Computed values

compound  case  method  remark  forward-switching intrinsic E_c, from the steepest gradient of the energy–polarization path [MV/cm]  intrinsic E_c from the steepest slope of the path (backward) [MV/cm]
orthorhombic Pca2₁ Hf0.5Zr0.5O2  biaxially strained (-1%) (111) film, single Hf16Zr16O64 SQS, coherent polarization reversal by exchange of the polar and nonpolar spacer layers  r2SCAN  the same calculation in r2SCAN+rVV10 missed its lab check; real films switch at far lower fields  13.0  12.9
wurtzite AlN doped with 4.17% B on the cation sites  Al46B2N48 SQS (one configuration), (0001) film strained biaxially by -2%, homogeneous +P to -P or reverse switching through the layered hexagonal structure  PBEsol  the same calculation in r2SCAN+rVV10 missed its lab check; real films switch at far lower fields  44.2  44.2
Gd,Ce-codoped polar orthorhombic (Pca2_1) HfO2 with Gd on 6.25% and Ce on 3.12% of the cation sites and compensating vacancies on 1.56% of the O sites  at zero stress, one Hf29Gd2CeO63 SQS realization, spatially uniform switching, roles of polar and spacer layers exchanged  r2SCAN  the same calculation in r2SCAN+rVV10 missed its lab check; another path to the same state is lower; real films switch at far lower fields  12.3  9.6
polar orthorhombic (Pca21) ZrO2 with Ba on 3.12% of the cation sites and compensating vacancies on 1.56% of the O sites  (001) film at +1% biaxial strain, one quasi-random Zr31BaO63 cell, uniform polarization reversal with the polar and spacer layers swapping roles  r²SCAN+rVV10  this method missed its lab check; real films switch at far lower fields  12.3  8.5